Computed values

## CmCl3 [P63/m], at 300 K
r²SCAN results
lattice thermal conductivity: 2.0 W m⁻¹ K⁻¹
κ_lat without phonon-isotope scattering: 2.0 W m⁻¹ K⁻¹
phonon thermal conductivity for a grain size of 100 nm: 1.5 W m⁻¹ K⁻¹
lattice heat diffusivity: 1.3 mm²/s
CV per unit volume: 1.56 MJ/(m³ K)
specific-heat-weighted anharmonic phonon linewidth in percent of frequency: 3.1

## SrPtSi [P213]
r2SCAN with spin–orbit coupling results
remark: The undoped crystal's own electrons and holes change the coefficient by 10 μV/K or more up to 10²¹ per cm³ at 300 K, up to 10²¹ at 600 K and up to 10²¹ at 900 K, and the second set's often at heavier doping and lower temperature too. Those values hang on the overlap, and on giving electrons and holes the same relaxation time. HSE06 gives these bands no gap
300 K thermoelectric power (TEP) without doping: 7 μV/K
600 K thermoelectric power (TEP) without doping: 14 μV/K
900 K thermoelectric power (TEP) without doping: 20 μV/K